First-principles data

At the ωB97M-V//ωB97X-D3(BJ) level, the gas-phase dissociation GaCpCl2⁻ (rearranged) → GaCpCl + Cl⁻ (remark: not checked against measurements) shows a dissociation energy at 0 K of 1.99 eV.
At the PBEsol ΔSCF on HSE06 geometries level, the mean line of the regular O atoms inside the amorphous InGaZnO4 in a stack of amorphous Al₂O₃ film on amorphous InGaZnO₄ (remark: one small model of the interface) shows a core-level O 1s binding energy (from the valence band maximum of amorphous InGaZnO4, calibrated to one measured line) of 528.93 eV.
According to CCSD(T)//ωB97X-D3(BJ), gaseous AuCl2 (name: gold dichloride) (remark: not checked against measurements; a ground state's spin is unsure) has an adiabatic ionization energy of 10.84 eV.
At the rev-vdW-DF2 level, CNH₂* → NH₂* + C* on Cu(111) shows a C-N distance in the transition state (breaking bond) of 2.15 Å, a magnitude of the transition state's imaginary frequency (rigid slab) of 337 cm-1, a net Bader charge on the adsorbate in the transition state of -0.75 e and a zero-point correction to the forward barrier of -0.06 eV.
According to r2SCAN+rVV10, a Br atom (bonded to Hf; accepting an H bond from O; one of 3 alike) of intact adsorbed HfBr4 on a-HfO₂ (6.7 OH/nm²) (surface coverage 0.84 nm⁻²) (remark: one small patch, and a learned potential made the glass) has a bond length Br-Hf of 2.59 Å, a hydrogen-bond length from H to its acceptor (accepted from O) of 2.43 Å and a height above the adsorbate-free surface's top heavy atom of 0.7 Å.
At the LAK on r2SCAN geometries level, an O atom (bonded to 2 In and 1 Zn; to 2 In and 2 Zn without the defect; 3.71 Å from the defect) at interstitial H (charge +1; as a hydroxyl; nearest metals Zn at 2.5 Å, Zn at 2.6 Å, In at 2.6 Å, In at 2.6 Å and In at 2.8 Å) in amorphous indium gallium zinc oxide with an atomic ratio of In:Ga:Zn = 5:1:6 (remark: such values missed their lab check; a learned potential made the glass) shows a quadrupole coupling C_Q of ¹⁷O of 4.56 MHz.
According to rev-vdW-DF2, an overlayer of Br atoms on hexagonal MoSi₂(101̄1) (Si termination) (periodic surface cell of 1.07 square nanometres) has a work function (0.9 per nm²) of 4.91 eV, a mean Bader charge per adsorbate (0.9 per nm²) of -0.56 e, a work function (2.8 per nm²) of 4.98 eV, a mean Bader charge per adsorbate (2.8 per nm²) of -0.58 e, a work function (3.7 per nm²) of 4.91 eV and a mean Bader charge per adsorbate (3.7 per nm²) of -0.57 e.
At the DFT-r2SCAN level, an O atom (bonded to 2 In and 1 Ga; 3.18 Å from the defect) at interstitial H (charge -1; as H on metal; nearest metals Ga at 1.7 Å, In at 2.1 Å, In at 2.4 Å, Zn at 2.8 Å and In at 3.0 Å) in amorphous In-Ga-Zn oxide (In:Ga:Zn = 1:2:1) (remark: not checked against measurements; a learned potential made the glass; usually not the lowest form at this charge; includes a lasting rearrangement of the glass; without the cell's charged background, about 0.2 eV higher per unit of positive charge; with the core hole its sign may differ) shows an initial-state O 1s binding-energy shift (relative to its element's mean in the defect-free film) of -0.26 eV and an initial-state O 1s binding-energy shift (relative to the same atom without the defect) of -0.05 eV.
At the harmonic transition-state theory on RPBE//rev-vdW-DF2 level, the reaction Ni(acac)2* → Ni(CH3C(O)CC(CH3)O)(acac)* + H* on Al/Ni-terminated NiAl(110) precovered with 1.2 acac per nm² (1.64 nm² cell, acac: acetylacetonate) (remark: may be too fast, as any rise to the separated fragments isn't counted; the reactant is unbound in this method, so this means little) shows a log10 of the forward rate constant in s⁻¹ (200 °C) of -5.7, a log10 of the forward rate constant in s⁻¹ (300 °C) of -2.8 and a log10 of the forward rate constant in s⁻¹ (400 °C) of -0.8.
According to DFT-r2SCAN, an In atom (neighbours O at 2.05, 2.13, 2.14 and 2.34 Å; H at 1.77 Å; nearest metal Ga at 3.16 Å; 1.77 Å from the defect) at an O vacancy holding two H (charge 0; as two H on metals; the missing O was bonded to 3 In; nearest metals In at 2.0 Å, In at 2.2 Å, In at 2.3 Å, Ga at 3.0 Å and Zn at 3.1 Å) in amorphous indium gallium zinc oxide with an atomic ratio of In:Ga:Zn = 4:2:3 (remark: not checked against measurements; a learned potential made the glass; with the core hole its sign may differ) has an initial-state In 1s binding-energy shift (relative to its element's mean in the defect-free film) of 0.23 eV and an initial-state In 1s binding-energy shift (relative to the same atom without the defect) of 0.23 eV.
At the rev-vdW-DF2 level, C₂H₅* dissociation to C₂H₄* and H* on the Co/Si-terminated CoSi(100) surface with 15.4 preadsorbed Si atoms per nm² (periodic surface cell of 1.17 square nanometres) (remark: this method missed its lab check on clean surfaces' barriers; the surface itself rearranges; the layer rearranges into a higher form than its reference, and a lower one may exist) shows an activation barrier from the adsorbed reactant of 1.69 eV, a reverse activation barrier from the separately adsorbed products of 1.89 eV and an energy of the transition state less that on the clean surface, both relative to the gas of 0.64 eV.
At the one-shot HSE06 on r2SCAN+rVV10 orbitals and geometries level, a slab model of the orthorhombic Pca21 Hf₀.₅Zr₀.₅O₂ (001) surface (free-standing, 6 cation layers) (polar axis: c, ordering: alternate Hf and Zr planes, cell area: 26 Å², adsorbed per face: 3 H₂O/cell, positive-to-negative face transfer: 1 H⁺/cell) (remark: not checked against measurements; some molecules are loosely bound and turn easily; sensitive to the arrangement of H; the k-mesh can miss a band edge) shows an ionisation energy (polarization's positive face) of 7.12 eV, an ionisation energy (polarization's negative face) of 6.18 eV, an electron affinity (polarization's positive face) of 1.42 eV, an electron affinity (polarization's negative face) of 0.48 eV and a computed band gap (counting any surface states) of 5.70 eV.
According to LAK on r2SCAN geometries, an O atom (bonded to 1 In, 2 Ga and 1 Zn; to 1 In, 1 Ga and 1 Zn without the defect; 2.94 Å from the defect) at interstitial H (charge -1; as H on metal; nearest metals In at 1.7 Å, Zn at 3.2 Å, Ga at 3.4 Å, Ga at 3.7 Å and Zn at 3.8 Å) in low-density amorphous structure of InGaZnO₄ at 4.75 grams per cubic centimetre (remark: such values missed their lab check; a learned potential made the glass; usually not the lowest form at this charge; the sign means little, as η is near 1) has a quadrupole coupling C_Q of ¹⁷O of -2.82 MHz.
At the DFT-r2SCAN level, an In atom (bonded to 6 O; 3.98 Å from the defect) at interstitial H (charge -1; as a hydroxyl; nearest metals Ga at 2.4 Å, In at 2.4 Å, Ga at 2.4 Å, In at 2.7 Å and Ga at 2.7 Å) in amorphous In-Ga-O with In:Ga = 2:1 (remark: not checked against measurements; a learned potential made the glass; the structure isn't a minimum in HSE06; metals trap two of the electrons, and in HSE06 such forms are almost never as stable as charge +1; without the cell's charged background, about 0.2 eV higher per unit of positive charge; with the core hole its sign may differ) shows an initial-state In 1s binding-energy shift (relative to its element's mean in the defect-free film) of -0.06 eV and an initial-state In 1s binding-energy shift (relative to the same atom without the defect) of -0.03 eV.
At the DFT-HSE06 level, an O vacancy near the nitrided SiO₂/4H-SiC interface (polar faces) (depth 4.3 Å in a-SiO₂ from interface 2, C-face 4H-SiC(0001̄)/nitrided SiO₂, site bound to 2 Si) (remark: one site in one model) shows a net spin moment (charge state 0) of 0.00 μB and a shortest distance across the vacancy, Si-Si (charge state 0) of 2.48 Å.
At the HSE06-D3(BJ)//r2SCAN+rVV10 level, the etch step (*N)2(*NH)Si(OCH3) + HF(g) → (*N)2(*NH)SiF + CH3OH(g) (HF replacing OCH3) on β-Si3N4(0001) with 6.0 NH2 and 6.0 NH per nm² (1.50 nm² cell) (remark: r2SCAN+rVV10 missed its lab check on barriers) shows an activation barrier (from the adsorbed state) of 2.02 eV, a transition-state energy (relative to the separated reactants) of 1.37 eV and a reverse barrier (from the adsorbed products) of 2.20 eV.
According to r2SCAN ΔSCF on HSE06 geometries, a Si atom (bonded to 2 O at 1.63 to 1.64 Å, 1 N at 1.72 Å and 1 Si at 2.34 Å; 4.4 Å from the defect's centre; 0.9 Å into the amorphous Si4O5N2 from the interface) at interstitial H (charge -1; 1.4 Å into the Si from the interface) in a stack of Si4O5N2 on Si(001) (remark: atoms' shifts narrowly missed their lab check; one small model of the interface; the frozen core made Si's shifts 12% too large in test molecules) has a core-level Si 2p binding-energy shift (relative to the same atom without the defect) of -0.31 eV.
According to a mean-field microkinetic model on rev-vdW-DF2 (worse than guessing on published processes), TaSi₂-on-TaSi₂(101̄2) thermal ALD (Si-terminated starting surface, Ta(CH₃)₃Cl₂ pulse, then SiH₄ pulse, then H₂ pulse) (doses: 10 Pa for 2 s then 100 Pa for 10 s then 100 Pa for 10 s, with 5 s purges) (remark: this model missed its lab check; the model has no sink for the precursor's carbon, so any that stays limits growth; saturation is unsure, as dense layers rebuild the surface; self-limited growth, with solid SiC favoured) has a net Si growth per cycle (100 °C) of 0.93 atoms/nm² and a net Ta growth per cycle (100 °C) of 0.46 atoms/nm².
At the transition-state theory on ωB97M-V//r2SCAN+rVV10 level, the reaction PH3(g) + H* → PH2* + H2(g) (exchange with a surface group; the two bonds swap partners) at a surface Si atom at a step's edge on H-passivated Si(001)-(2×1) with nonrebonded SB step edges (4.73 nm² simulation cell) (remark: not checked against measurements) shows a log10 of the rate of crossing the barrier in s⁻¹ (from the gas at 1 Torr, per free site, 400 °C) of -15.2, a log10 of the rate of crossing the barrier in s⁻¹ (from the gas at 1 Torr, per free site, 600 °C) of -11.0, a log10 of the rate of crossing the barrier in s⁻¹ (from the gas at 1 Torr, per free site, 800 °C) of -8.4, a log10 of the rate of crossing the barrier in s⁻¹ (from the gas at 1 Torr, per free site, 1000 °C) of -6.6, a log10 of the rate constant of crossing the barrier in s⁻¹ (from the adsorbed state, 400 °C) of -8.1 and a log10 of the rate constant of crossing the barrier in s⁻¹ (from the adsorbed state, 600 °C) of -3.7.
At the harmonic transition-state theory on RPBE//rev-vdW-DF2 level, the elementary step AlH₃Br* + * → AlH₂Br* + H* on Mo(110) shows a log10 of the backward rate constant in s⁻¹ (300 °C, per site at unit coverages) of 8.7.
According to r2SCAN-D4//ωB97X-D3(BJ), the gas-phase dissociation Ge(CH2tBu)Cl3 → Ge(CH2tBu)Cl2 + Cl (remark: not checked against measurements) has a bond dissociation energy at 0 K of 3.87 eV.
At the DFT-r2SCAN level, an In atom (neighbours O at 2.07, 2.10, 2.20, 2.22 and 2.23 Å; H at 2.11 Å; nearest metal Zn at 2.96 Å; 2.07 Å from the defect) at an O vacancy holding two H (charge +1; as two H on metals; the missing O was bonded to 3 In; nearest metals In at 2.1 Å, In at 2.1 Å, In at 2.2 Å, Zn at 3.3 Å and Zn at 3.4 Å) in amorphous In-Zn oxide (In:Zn = 5:1) (remark: a learned potential made the glass; the structure isn't a minimum in HSE06; this method's Ga and In couplings were 30 to 70% too small in two measured radicals; the isotropic part lacks core polarization; this form is never the stable one in HSE06) shows an isotropic ¹¹⁵In hyperfine coupling of -39.1 MHz, a principal ¹¹⁵In hyperfine value (smallest in size) of -37.0 MHz, a principal ¹¹⁵In hyperfine value (middle in size) of -39.0 MHz and a principal ¹¹⁵In hyperfine value (largest in size) of -41.3 MHz.
At the DFT (LDA) level, NaCl-type Al₀.₆₇Sc₀.₃₃N with Ti on 12.5% of cation sites, compensated by 4.17% cation-site vacancies (fully relaxed, single Al₂₄Sc₁₆Ti₆N₄₈ SQS) (remark: not checked against measurements) shows a lattice constant a of 4.200 Å.
According to rev-vdW-DF2//r2SCAN+rVV10, the reaction butanal → C4H7O* + H* (as an enolate) on a-MoO₃ with 4.1 OH/nm² (Mo native oxide model) (1.46 nm² periodic slab model) (remark: not checked against measurements; one patch of a glass that a learned potential made) has a reaction energy (from the separated reactants to the adsorbed products) of -0.54 eV.
At the ωB97M-V/C-PCM//B3LYP-D4 level, the aqueous cleavage of the Si-O bond of SiF3-OSi(OH)3 (a cluster model of SiO2) by water (helped by NH4⁺) (associative attack at 1 molar etchant, with 3 more water molecules included explicitly) (remark: this method missed its lab check) shows a Gibbs energy barrier at 25 °C (largest rise from the reactants or any minimum reached first) of 48.6 kJ/mol and a log10 of the Eyring rate per bond in s⁻¹ (25 °C, 1 mol/L of etchant) of 4.3.
At the B2GP-PLYP-D3(BJ)//ωB97X-D3(BJ) level, gas-phase Br⁺ formation via e⁻ + SbBr → Sb + Br⁺ + 2e⁻ (remark: not checked against measurements) shows a thermochemical threshold energy at 0 K of 14.28 eV.
At the DFT-r2SCAN level, an O atom (bonded to 4 In; 3.52 Å from the defect) at interstitial H (charge +1; as a hydroxyl; nearest metals In at 2.7 Å, In at 2.7 Å, In at 2.8 Å, In at 3.1 Å and In at 3.3 Å) in a-In₂O₃ (remark: such values missed their lab check; a learned potential made the glass; includes a lasting rearrangement of the glass) shows a quadrupole coupling C_Q of ¹⁷O of -2.41 MHz and a field-gradient asymmetry η of 0.55.
According to HSE06 on r2SCAN geometries, glide on (0001) with slip vector 1/3[21̄1̄0] in hexagonal ZnS in P6₃mc (shuffle-set slip) (remark: not checked against measurements) has a unstable stacking fault energy (relaxed only along the normal) of 954 mJ/m².
According to binary-encounter-Bethe (BEB) theory on Hartree-Fock orbitals with an ωB97M-V threshold, gaseous SiCl2(SH) (name: dichloro(sulfanyl)silicon) (remark: not checked against measurements) has a peak total electron-impact ionization cross section of 12.7 Å² and an electron energy at the peak of the ionization cross section of 66 eV.
According to r2SCAN+rVV10, the reaction Mo(CO)6 → Mo(CO)5* + CO* at a full inhibitor layer of bis(dimethylamino)dimethylsilane (bound by SiMe2(NMe2)2 → SiC4H12N* + C2H6N*; 1.3 per nm²), less one molecule per cell, on W(110) (clean surface) (1.48 nm² periodic slab model) (remark: not checked against measurements) has a reaction energy (from the separated reactants to the adsorbed products) of -5.86 eV.
According to DFT (LDA), the polar Pca2₁ phase of Hf₀.₅Zr₀.₅O₂ with 18.8 cat.% Ga and compensating vacancies on 4.69% of O sites (at zero stress, single quasirandom Hf₁₃Zr₁₃Ga₆O₆₁ supercell without domain walls, tensor axes: 1 long axis, 3 along P (P = 0 in fluorite)) (remark: not checked against measurements) has a piezoelectric constant d33 of -4.5 pm/V, a piezoelectric constant d31 of 1.0 pm/V, a piezoelectric constant d32 of -1.9 pm/V, a piezoelectric constant d15 of 1.5 pm/V, a piezoelectric constant d24 of 7.1 pm/V and a piezoelectric constant d33,f of a clamped film (along c) of -4.86 pm/V.
According to DFT-r2SCAN, the polar Pca2₁ phase of Hf₀.₅Zr₀.₅O₂ with 3.12 cat.% Mg and compensating vacancies on 1.56% of O sites ((111)-oriented film, ε = -3% (biaxial), one Zr₁₆Hf₁₅MgO₆₃ special quasirandom structure, monodomain, x1 along the long cell axis, x3 along P referenced to fluorite) (remark: not checked against measurements) has a piezoelectric constant d33,f of a clamped film (along its normal) of -4.85 pm/V.